## monoclinic HfO2(-111) hydroxylated to 2.3 bridged and 2.3 terminal OH groups/nm², surface Hf atom (bonded to 6 O, and to Cl of the adsorbate; 1.6 Å below the adsorbate-free surface's top heavy atom; one of 3 alike) beside reacted Si2Cl6 (split into Cl5Si2 (on Hf and O) and Cl (on Hf)), 0.76 nm⁻² coverage
PBEsol ΔSCF on r2SCAN+rVV10 geometries results
remark: its lab check passed, but had no case like this; other products may be lower; less sure for a transition metal in a compound
ΔBE(Hf 4f7/2) vs. the substrate peak: 0.16 eV

## a-SiO2 functionalized with OH at 4.1 groups/nm², Hf atom (in a molecule with no bond to the surface; bonded to 12 C) of intact adsorbed HfCp2Me2, 0.69 nm⁻² coverage
PBEsol ΔSCF on r2SCAN+rVV10 geometries results
remark: not checked against measurements; one small patch, and a learned potential made the glass; the surface is metastable, as it has a lower form; less sure for a transition metal in a compound
core-level Hf 4f7/2 binding-energy shift (relative to Hf bonded to 12 C in gaseous HfCp2Me2): -0.23 eV

## clean NiAl(110), Hf atom (bonded to 4 N, and to Ni of the surface) of intact adsorbed Hf(NMe2)4, 1.08 nm⁻² coverage
r2SCAN ΔSCF on r2SCAN+rVV10 geometries results
remark: not checked against measurements; less sure for a transition metal in a compound
core-level Hf 4f7/2 binding-energy shift (relative to Hf bonded to 4 N in gaseous Hf(NMe2)4, after adding the adsorbate-free surface's work function): 0.17 eV
initial-state part of the Hf 4f7/2 shift (relative to Hf bonded to 4 N in gaseous Hf(NMe2)4, after adding the adsorbate-free surface's work function): 2.30 eV
final-state (screening) part of the Hf 4f7/2 shift (relative to Hf bonded to 4 N in gaseous Hf(NMe2)4, after adding the adsorbate-free surface's work function): -2.13 eV

## amorphous InGaZnO4 with 6.9 OH per nm², Hf atom (in Cl3Hf; bonded to 3 Cl, and to 2 O of the surface) of the adsorbed product of the step O-H* + HfCl4 → O-HfCl3* + HCl, coverage 0.86 per nm²
HSE06 ΔSCF on r2SCAN+rVV10 geometries results
remark: not checked against measurements; one small patch, and a learned potential made the glass; the surface is metastable, as it has a lower form; the product may have lower forms; less sure for a transition metal in a compound
Hf 4f7/2 chemical shift referenced to the hafnium atom bonded to 4 Cl in the free HfCl4 molecule: -2.20 eV

## β-Si3N4(0001) surface with 6.0 NH2 and 6.0 NH groups per nm², Hf atom (in ClH4HfN2; bonded to 2 N and Cl, and to 4 N of the surface) of the adsorbed product of the step N-HfCl2(NH2)* + NH3 → N-HfCl(NH2)2* + HCl (earlier: HfCl4 binds at N-H and loses Cl as HCl, then NH3 replaces the grafted group's Cl with NH2, releasing HCl), 0.67 nm⁻² coverage
HSE06 ΔSCF on r2SCAN+rVV10 geometries results
remark: not checked against measurements; the product may have lower forms; less sure for a transition metal in a compound
Hf 4f7/2 chemical shift referenced to the hafnium atom bonded to 4 Cl in the free HfCl4 molecule: -4.84 eV

## p(2×1)-O/Mo(110) (0.5 ML, threefold hollow), Hf atom (bonded to 4 O, and to 2 O of the surface) of intact adsorbed Hf(OMe)4, 0.89 nm⁻² coverage
r2SCAN ΔSCF on r2SCAN+rVV10 geometries results
remark: not checked against measurements; less sure for a transition metal in a compound
core-level Hf 4f7/2 binding-energy shift (relative to Hf bonded to 4 O in gaseous Hf(OMe)4, after adding the adsorbate-free surface's work function): -0.17 eV
initial-state part of the Hf 4f7/2 shift (relative to Hf bonded to 4 O in gaseous Hf(OMe)4, after adding the adsorbate-free surface's work function): 1.72 eV
final-state (screening) part of the Hf 4f7/2 shift (relative to Hf bonded to 4 O in gaseous Hf(OMe)4, after adding the adsorbate-free surface's work function): -1.89 eV